Calculated properties

* In<sub>2</sub>SSe<sub>2</sub> (space group P-3m1), +1% equibiaxial strain in (0001): r²SCAN+D3(BJ) volume per atom 25.1 Å3/atom
* GaAlN2 (space group P3m1), at 2.5 GPa: PET-OMat-S (machine-learned potential) volume per atom 11.0 Å3/atom
* ordered Sn<sub>0.5</sub>Si<sub>0.5</sub>C (space group P3m1): r²SCAN volume per atom 14.1 Å3/atom
* CrTaTe4 (chromium tantalum telluride) (space group P2/m, no. 10), ε_[010] = +2%, uniaxial: rev-vdW-DF2 volume per atom 26.7 Å3/atom
* AlCoRu (space group Cmcm), +3% equibiaxial strain in (001): SevenNet-0 (machine-learned potential) volume per atom 13.1 Å3/atom
* NbP (space group I4<sub>1</sub>md): PET-OMAD-S (machine-learned potential) volume per atom 15.6 Å3/atom
* Mn<sub>4</sub>ZrCaSi<sub>4</sub> (space group C2/m): GGA-PBEsol volume per atom 14.7 Å3/atom
* ordered YGa<sub>0.5</sub>Al<sub>0.5</sub>N<sub>2</sub> (space group P3m1), under 3 GPa: GGA-PBE volume per atom 14.5 Å3/atom